At the PBEsol+SOC level, tetragonal Al4 Co1 Ru3 (I4/mmm) shows a density of states within about 0.2 eV of the Fermi level of 0.665 states/eV per atom.
According to BEEF-vdW, hexagonal Ag1 Sc6 Zr2 (P-62m) has a density of states within about 0.2 eV of the Fermi level of 1.242 states/eV per atom.
At the HSE06 level, a thin (110)-oriented layer of Ag1 Pt1 (about 8 Å thick ({100} on the underlying cubic axes), with Cu for the outermost Ag) shows a density of states within about 0.2 eV of the Fermi level of 0.325 states/eV per atom.
According to HSEsol, a (100) slab of tetragonal Ir1 Ru1 Si2 Sr1 (I-4m2) (12.5 Å film) has a density of states within about 0.2 eV of the Fermi level of 0.364 states/eV per atom.
According to r2SCAN, a (10-10) slab of hexagonal Al1 Fe3 Y2 (P6_3/mmc) (13.4 Å film) has a density of states within about 0.2 eV of the Fermi level of 0.984 states/eV per atom, a spin polarisation near the Fermi level of -34.35 % and a largest spin moment on one atom of 2.851 μB.
According to HSE06, a thin (11-20)-oriented layer of Ba1 Ge2 Y1 Zn2 (about 8 Å thick (on the ordered crystal's own axes), with Cd for the outermost Zn) has a density of states within about 0.2 eV of the Fermi level of 0.647 states/eV per atom.
According to LDA, Pt5Cu (P4/mmm) has a density of states within about 0.2 eV of the Fermi level of 1.573 states/eV per atom.
At the MS-PBEl level, the (010) surface of VPd5 (Cmmm) (22.8 Å film) shows a density of states within about 0.2 eV of the Fermi level of 0.991 states/eV per atom, a spin polarisation near the Fermi level of 31.85 % and a largest spin moment on one atom of 1.483 μB.
At the PBEsol level, orthorhombic N1 Zn1 Zr2 (Cmcm) shows a density of states within about 0.2 eV of the Fermi level of 0.494 states/eV per atom, a shear modulus (Hill average) of 86.54 GPa, a Young's modulus (Hill average) of 218.3 GPa, a Poisson's ratio (Hill average) of 0.262, a longitudinal speed of sound in a polycrystal of 6.124 km/s and a transverse speed of sound in a polycrystal of 3.480 km/s.
At the AM05 level, the (110) surface of La4PdAg3 (P4/mmm) (5.3 Å film) shows a density of states within about 0.2 eV of the Fermi level of 1.415 states/eV per atom.
According to LDA, the (101) surface of PtNi5 (P4/mmm) (12.5 Å film) has a density of states within about 0.2 eV of the Fermi level of 1.793 states/eV per atom, a spin polarisation near the Fermi level of -74.51 % and a largest spin moment on one atom of 0.800 μB.
According to r²SCAN+SOC, orthorhombic Al1 Ga2 Hf2 (Fdd2) has a density of states within about 0.2 eV of the Fermi level of 0.475 states/eV per atom.